silicon nitride (P63/m), β-Si3N4 structure, (01-10)[2-1-10] shear, other stress components relaxed; DFT-r2SCAN; shortest Si–N bond length at peak stress among bonds present in the unstrained crystal: 1.7 Å; maximum Si–N bond length at peak stress (bonds as defined in the unstrained crystal): 1.79 Å